Computed values

Within PBEsol, MgNiTi2O6 (R3) (at 7.5 GPa) is found to have a calculated band gap of 1.13 eV.
monoclinic Nb$_{2}$Ni$_{2}$O$_{8}$Zn (C2/c) was studied in PBE+U, where its atomic volume equals 11.4 Å^3/atom.
Within PBE, θ-Al$_{2}$O$_{3}$ (C2/m) is found to have a shortest distance between aluminum and a neighbouring atom of 1.768 angstrom.
LiNbO3-type FeO$_{3}$Ti (+1.6% uniaxial deformation along [0001]) was studied in PBE, where its total magnetic moment per atom equals 0.00 μB/atom.